## HgCdHf2O6 (space group R3)
hybrid DFT (HSE06) results
calculated least direct gap: 3.59 eV
calculated band gap with spin-orbit coupling: 3.40 eV
density: 9.45 g/cm³
energy above competing phases: 76 meV/atom

## Ti9B4C7 (space group R-3m)
DFT (r2SCAN) results
volume: 9.7 Å³ per atom

## Ta5N6 (space group P6_3/mcm)
DFT (r2SCAN) results
adsorption energy of H by r2SCAN: -1.15 eV

## Te3SO12 (space group P2_1)
r2SCAN+D4 results
volume: 11.9 Å³ per atom

## CeY11Co35GaB24 (space group Amm2)
DFT (r2SCAN) results
volume: 10.8 Å³ per atom

## Ti5Sn4 (space group P6_3/mcm)
DFT (r2SCAN) results
remark: the magnetic order is undecided
largest atomic moment: 0.50 μB
magnetisation: 0.06 T
size of the spin polarisation at Fermi level: 15 %
lead of parallel spins over the best other order: 0.0 meV per magnetic atom

## CsK3Sn2Cl8 (space group P1)
r2SCAN+rVV10 results
hole self-trapping energy: 1.40 eV
depth of the self-trapped hole's level: 2.90 eV

## AuGaO2 (space group P4_2/mmc)
hybrid DFT (HSE06) results
calculated least direct gap: 2.86 eV
calculated band gap with spin-orbit coupling: 1.04 eV

## Fe2W4O11Te2 (space group Cmmm)
DFT (r2SCAN) results
calculated band gap: 0.00 eV

## YFeSb2O6 (space group P-31c)
r2SCAN+U results
energy of formation: -2.09 eV per atom

## CoIr3Ga2Al2 (space group Pn-3m)
DFT (r2SCAN) results
density: 12.99 g/cm³
energy above competing phases: 67 meV/atom
cohesive energy: 5.51 eV/atom
states at Fermi level: 0.20 per eV per atom

## Zn47Cr15Zr2N64 (space group Cm), compare: mixture
RPBE results
volume in RPBE: 12.13 Å³ per atom
formation energy in RPBE: -0.041 eV per atom